HfAlC2 [P4/mmm]
functional: DFT (PBEsol)
remark: without LO-TO splitting
highest phonon wavenumber at q = 0 (without LO–TO splitting): 660 cm^-1

Sc3Pb [P63/mmc]
functional: HSE06 hybrid DFT
remark: without LO-TO splitting
highest phonon wavenumber at q = 0 (without LO–TO splitting): 242 cm^-1

In4BP5 [R3m]
functional: r2SCAN meta-GGA
remark: without LO-TO splitting
highest phonon wavenumber at q = 0 (without LO–TO splitting): 711 cm^-1

Ba3Sb2 [P-3m1]
functional: rev-vdW-DF2
remark: without LO-TO splitting
highest phonon wavenumber at q = 0 (without LO–TO splitting): 110 cm^-1